SrRuSn3 (space group I4mm); OFR2; E_f: -0.36 eV per atom
Ta2CSb (space group P63/mmc); DFT-r2SCAN; E_f: -0.37 eV per atom
Cl2 Pb2 Te1 (space group R-3m); optB88-vdW; E_f: -1.01 eV per atom
Bi1 Hf2 Ir2 Sb1 (space group P-4m2); optB88-vdW; E_f: -0.67 eV per atom
Ca2RuZn3 (space group R-3m); DFT-HSE06; E_f: -0.22 eV per atom
Ag1 Ca1 Cl1 Se1 (space group R-3m); DFT (LDA); E_f: -1.50 eV per atom
Au2 Nb1 (space group Cmcm); DFT (LDA) (remark: doubtful: it includes the strain energy of another functional's geometry); E_f: -0.13 eV per atom
Y3Ru2Pt (space group P4/mmm); DFT (LDA) (remark: doubtful: it includes the strain energy of another functional's geometry); E_f: -0.59 eV per atom
ordered MgSe0.2Te0.8 (space group I-4m2); PBEsol+D3(BJ); E_f: -0.82 eV per atom
As3 Ga1 In2 (space group I-4m2); DFT-HSE06 (remark: doubtful: it includes the strain energy of another functional's geometry); E_f: -0.38 eV per atom
Al1 Nb1 Ni2 (space group P4/mmm); DFT-HSE06; E_f: -0.43 eV per atom
Sn5GeC4 (space group Imm2); PET-MAD-S 1.6 (machine-learned potential); E_f: 0.76 eV per atom
ordered HgAs1.25P0.75 (space group P1); SOGGA (remark: doubtful: it includes the strain energy of another functional's geometry); E_f: 0.10 eV per atom
Al3 Cu1 Pt1 Rh1 (space group I4/mmm); DFT (LDA); E_f: -0.76 eV per atom
ordered Cd0.25Zn0.75S (space group P-4m2); DFT (LDA); E_f: -0.86 eV per atom
ordered InP0.75Sb0.25 (space group R3m); BLYP (remark: doubtful: it includes the strain energy of another functional's geometry); E_f: -0.20 eV per atom
Rb2PdF6 (space group P-3m1); DFT-HSE06; E_f: -2.20 eV per atom
Al1 Mo2 W1 (space group P42/mmc); DFT (LDA) (remark: doubtful: it includes the strain energy of another functional's geometry); E_f: -0.19 eV per atom
AlSiP (space group P3m1); WC (remark: doubtful: it includes the strain energy of another functional's geometry); E_f: -0.35 eV per atom
Sn2 V2 Y1 (space group I4/mmm); LAK (remark: doubtful: it includes the strain energy of another functional's geometry); E_f: -0.11 eV per atom
ScHf3Zr (space group Cm); rev-vdW-DF2; E_f: 0.01 eV per atom
ordered AlP0.8As0.2 (space group Imm2); revTPSS (remark: doubtful: it includes the strain energy of another functional's geometry); E_f: -0.56 eV per atom
ordered InP0.5As0.25Sb0.25 (space group I-4); PET-OMat-S (machine-learned potential); E_f: -0.18 eV per atom
Ag1 Ba1 La2 (space group P4mm); DFT-PBEsol; E_f: -0.06 eV per atom